Simulation summary

At the DFT-r2SCAN level, a free-standing 1.09 nm thick (110) film of TaN (space group Fm-3m) (7 atomic layers) (remark: magnetic here, unlike the bulk, perhaps spuriously) shows a largest atomic magnetic moment of 0.32 μB, a lowest atomic magnetic moment (negative if opposed to the largest) of -0.01 μB and a net sum of the atomic magnetic moments (per 14-atom cell) of 0.73 μB.
At the RPBE on rescaled PBEsol geometries level, a free-standing (110) slab, 1.1 nm thick, of Co (space group Fm-3m) (9-layer slab) (remark: a lower magnetic state may have been missed) shows a largest atomic magnetic moment of 1.87 μB, a lowest atomic magnetic moment (negative if opposed to the largest) of 1.68 μB and a net sum of the atomic magnetic moments (per 9-atom cell) of 15.66 μB.